Calculations on HgS2Zn (R3m) with the Wannier-Mott model (on r²SCAN's masses and permittivity) (remark: by the Wannier-Mott model) yield a binding energy of the lowest-lying singlet exciton with one-shot GW energies of 0.019 eV.
With the Wannier-Mott model (on r²SCAN's masses and permittivity), we obtain for BaS4Sn3 (Pm) (remark: by the Wannier-Mott model) a binding energy of the lowest-lying singlet exciton with one-shot GW energies of 0.0282 eV.